First-principles data

crystal, symmetry, case, functional, remark, net magnetization [μB per atom]
GdCr2Si2, I4/mmm, "(100) surface, 3.8 Å film", r2SCAN, doubtful, 3.2
MoCo5, P-62m, -, r²SCAN+rVV10, doubtful, 1.1
PdNi3(11-20) surface, R-3m, 7.7 Å film, r2SCAN, -, 0.6
BaIrPtO6(11-20) surface, P312, 10.6 Å film, PBEsol, -, 0.1
IrNi5CuAu, Immm, -, LDA, doubtful: the smearing may have much effect on the result, 0.1
Fe4PtPd2Ni3(110) surface, P4mm, 5.5 Å film, r2SCAN, -, 1.6
NaCl-type dysprosium monoselenide(001) surface, -, 11.5 Å film, r2SCAN, -, 2.2
TaCo2Ni, I-4m2, -, vdW-DF-cx, -, 0.3